DFT results

| Crystal | Space group | Case | Functional | Remark | Result | experimental value |
|---|---|---|---|---|---|---|
| SrCa24Mg7O32 | Fmmm | - | r2SCAN0 | - | volume 13 Å³ per atom | - |
| perrierite-type Ti5Sr4Si4O22 | C2/m | - | r2SCAN | - | density 4.11 g/cm³; energy above competing phases -8 meV/atom; cohesive energy 6.51 eV/atom | - |
| strontium orthoplumbate | Pbam | - | r2SCAN | - | net moment 0.0 μB per atom | - |
| YMg2Rh3 | P-3m1 | (11-20) surface, sites: 2 | the study of adsorption in the RPA (on RPBE's orbitals and structures) | - | energy of CO on one atom less that at its best other site, in the RPA -0.13 eV | - |
| Zn8Ge8BiSb15 | C2 | - | HSEsol | - | volume 28 Å³ per atom | - |
| CdPtMg | P6_3/mmc | - | r2SCAN | - | net moment 0.0 μB per atom | - |
| MoCa3O6 | P2_1/c | - | r2SCAN | - | density 4.06 g/cm³; energy above competing phases 8 meV/atom; cohesive energy 5.82 eV/atom | - |
| Cs2AgNbS4 | Fddd | - | r2SCAN | - | energy of formation -1.2 eV per atom | - |
| Sc5Si3 | P63/mcm | - | revTPSS | - | net moment 0.0 μB per atom | - |
| ScLaSi(001) | I4/mmm | - | r2SCAN | - | work function 2.3 eV | - |
| Nb2Cr2C3 | C2/m | - | r2SCAN | - | largest atomic moment 1.20 μB; magnetisation 0.00 T; size of the spin polarisation at Fermi level 0.00 %; lead of parallel spins over the best other order -45 meV per magnetic atom | - |
| Ga3Pd4La2 | Cmce | - | r2SCAN | - | volume 19 Å³ per atom | - |
| Al9Co3Nd2 | Cmcm | - | r2SCAN | 4f moments left out | net moment 0.0 μB per atom | - |
| MgCoAl4 | Cmcm | elements: metals | r2SCAN | - | energy of the cheapest swap of two unlike atoms 0.32 eV | - |
| Tl2PbSb | Pbcm | (110) surface | r2SCAN+rVV10 | - | work function 3.7 eV | - |
| Ag2BaS2 | P-3m1 | - | HSE06 | - | calculated band gap 2.0 eV | - |
| Cd2PbO4 | Pbam | - | r2SCAN | - | density 8.77 g/cm³; energy above competing phases -13 meV/atom; cohesive energy 3.48 eV/atom | - |
| BiIn2Te | I4_1/amd | - | r2SCAN+rVV10 | - | bulk modulus 51 GPa | - |
| hexagonal close-packed titanium(20-21) | - | - | r2SCAN | - | work function 3.9 eV | Ti (P63/mmc): work function = 4.3 eV |
| Nd2SiS | Cmcm | - | HSE06 | 4f levels left out | calculated band gap 0.0 eV | - |
| ZnSr2N2(110) | I4/mmm | - | r2SCAN | - | ionization potential 3.2 eV | - |
| Rb2PdI6O18 | R-3 | - | r2SCAN | - | energy of formation -0.6 eV per atom | - |
| GeTe3 | P1 | - | HSE06 | - | calculated band gap 0.2 eV | - |
| TaTlSe3 | Pnma | - | HSE06 with spin-orbit coupling where it matters, at 300 K | - | density-of-states mass of the holes in HSE06 2.40 mₑ | - |
| KAu4Sn2 | I-4c2 | (100) surface | the study of adsorption in HSE06 (starting from r2SCAN's structures) | - | adsorption energy of H by HSE06 -0.08 eV | - |
| Mo2Nb2Ta | Cmcm | - | r2SCAN | - | shear modulus 60 GPa; Young's modulus 165 GPa | - |
| Zn2CdSe3 | Cc | Sb on the Se site (Sb_Se) | r2SCAN+rVV10, against HSE06's band edges | - | defect's acceptor level, above the valence-band top 1.04 eV; defect's deepest level, from the nearer band edge 1.04 eV; peak of the defect's emission 0.72 eV; defect's classical barrier to capture 0.42 eV | - |
| magnesium tantalate | Pm-3 | - | r2SCAN+rVV10 | - | energy of formation -3.0 eV per atom | - |
| Ni3RuGe2 | Pmc21 | - | r2SCAN | - | bulk modulus 205 GPa | - |
| Sn8Tl8SbP7S32 | P1 | - | HSEsol | - | calculated band gap 2.1 eV | - |
| Tm3ZnN | Pnma | - | HSE06 | 4f levels left out | calculated band gap 0.0 eV | - |
| Ti2HgN | P63/mmc | (0001) surface | r2SCAN | - | surface energy 1.8 J/m² | - |